Computed values

Hg4Sn2S5Te in P3m1, at 1 GPa / r²SCAN / DOS near EF (about ±0.4 eV) 0.232 states/eV per atom
tetragonal Fe2CoNi in P4mm / RPBE / DOS near EF (about ±0.4 eV) 1.002 states/eV per atom / spin polarization around the Fermi energy -68.85 % / max. atomic spin moment ms 2.767 μ_B
trigonal ordered Ta0.5Nb0.5N in P3m1 / revTPSS / DOS near EF (about ±0.4 eV) 0.297 states/eV per atom
tetragonal Li4Fe4As3Bi in P4mm, AFM, alternating (100) planes / rVV10 / DOS near EF (about ±0.4 eV) 0.526 states/eV per atom / max. atomic spin moment ms 1.404 μ_B